| Compound | Symmetry | System | Method | Remark | Result |
|---|---|---|---|---|---|
| bare TiN(100) | - | reaction [C2H5O]* + HfCl4 → Cl* + [C2H5O]HfCl3 at a full inhibitor layer of ethanol (bound by EtOH → C2H5O* + ½ H2; 6.7 per nm²), less one molecule per cell,, 1.78 nm² cell | rev-vdW-DF2//r2SCAN+rVV10 | not checked against measurements; in the adsorbed product the ligand only bridges to the surface | reaction energy before product desorption, relative to the separated reactants -1.04 eV |
| wurtzite gallium(III) nitride | - | W_i, total spin moment of 2 μB in the +2 charge state and 1 μB in the +1 charge state, with a metastable structure in the +2 charge state | DD-r2SCAN + one-dimensional multiphonon theory with HSE06 coupling | the carrier changes its orbital on the way; such values missed their lab check badly, and real capture can be far faster | direct multiphonon electron capture cross-section at 300 K, charge state +2 1.1e-15 cm² |
| pristine Ru(0001) | - | TiCl4 adsorbed on a full inhibitor layer of acetic acid (bound by AcOH → C2H3O2* + ½ H2; 7.6 per nm²), less one molecule per cell,, 1.57 nm² supercell, gas pressure 10 Pa | transition-state theory on rev-vdW-DF2//r2SCAN+rVV10 | not checked against measurements; with estimated vibrations | common logarithm of the fraction of sites occupied by the intact molecule at equilibrium at 250 °C, disregarding reactions -7.4 |
| tetragonal WSi2 (tungsten silicide) | #139 | Au_Si | r²SCAN | not checked against measurements; may not be converged with the cell's size | E_sol(Au), μ_Au = E_bulk(Au), μ_Si = E_bulk(Si) 2.70 eV |
| ZrCp(NMe2)3 adsorbed on bare Si(100), with buckled dimers (p(2×2)) | - | molecular adsorption, coverage 0.85 nm⁻² | RPBE-D3//r2SCAN+rVV10 | the same calculation in r2SCAN+rVV10 missed its lab check; partly dissociated, with a bond stretched by over 18% | adsorbate binding energy Eb (more negative = stronger binding) -2.81 eV |
| cubic Al (aluminium) | #225 | unsupported 2.3-nm-thick nanosheet with (111) faces, made, conduction along [10-1] at 300 K, 10 atomic planes thick | PBEsol on rescaled r2SCAN geometries | not checked against measurements | ballistic conductance per unit width G/W 34.3 G₀/nm; conductance per unit cross-section in the ballistic limit 1.15 ×10¹⁵ S/m²; ballistic G/A as a fraction of the bulk value 0.787; σ/σ_bulk (same constant τ) 0.656 |
| non-crystalline In–Ga–Zn oxide with [In]:[Ga]:[Zn] = 3:1:1 | - | O atom (bonded to 1 In, 1 Ga and 1 Zn; 2.85 Å from the defect) at an O vacancy holding two H (charge +2; as one H on metal and a hydroxyl; the missing O was bonded to 1 In and 3 Zn; nearest metals In at 2.0 Å, Zn at 2.1 Å, Zn at 2.3 Å, Zn at 2.8 Å and Zn at 3.1 Å) | r²SCAN | not checked against measurements; a learned potential made the glass; without the cell's charged background, about 0.2 eV higher per unit of positive charge; with the core hole its sign may differ | O 1s binding energy shift in the initial-state approximation, relative to the O mean in the pristine film 0.36 eV; change in the atom's initial-state O 1s binding energy on introducing the defect 0.14 eV |
| aqueous H2O2 etch step on an oxidized Ti nitride surface (cluster Ti(OH)3-NH2, Ti-N bond broken, O-O bond kept) | - | 3 extra explicit H2O, [etchant] = 1 M, incoming ligand coordinates to the metal first | LC-ωPBE-D3(BJ)/SMD//B3LYP-D4 | this method missed its lab check; the metal has fewer neighbors than in many solids, so may react far more easily than its film; the metal may hold too few waters; ωB97M-V's barriers on metals are below measured ones | activation free energy at 25 °C (largest rise from the reactants or any earlier minimum) 53.2 kJ/mol; log10 of the Eyring rate constant per bond (s⁻¹) at 25 °C and 1 M etchant 3.5 |